DFT results

| Formula | Symmetry | Functional | Result |
|---|---|---|---|
| monoclinic NiRuTe$_{4}$ | P2$_{1}$/c | r2SCAN | electron occupation of the 3d subshell per nickel atom 8.7; DOS-weighted average of E − E$_{F}$ over occupied Ni 3d states -2.40 eV; electron occupation of the 4d subshell per ruthenium atom 7.5; DOS-weighted average of E − E$_{F}$ over occupied Ru 4d states -2.22 eV; electron occupation of the 5s subshell per tellurium atom 1.8; DOS-weighted average of E − E$_{F}$ over occupied Te 5s states -11.89 eV |
| tetragonal NiRh$_{4}$Zn$_{5}$ | P4/mmm | r2SCAN | unscreened Drude plasma frequency ħω_p 5.90 eV; minimum Drude plasma frequency over polarization directions 4.79 eV; lowest plasmon energy 18.70 eV; −ε′/ε″ (633 nm) 0.19; solar absorptance at zero transmittance 36 %; visible light transmittance of a 10 nm film 30 % |